Calculated properties

tetragonal AuTh₂N₂ (space group I4/mmm, #139) was studied in DFT (PBEsol), where its phonon-limited resistivity at 300 K along the best direction equals 16.47 μΩ cm, its ratio of the highest to the lowest resistivity by direction equals 10.53, its phonon-limited resistivity at 77 K by Ziman's formula equals 5.16 μΩ cm, its rise of the phonon-limited resistivity with temperature at 300 K equals 0.36 % per K, its Drude lifetime of the electrons at 300 K equals 18.3 fs and its plasma energy in PBEsol equals 3.37 eV.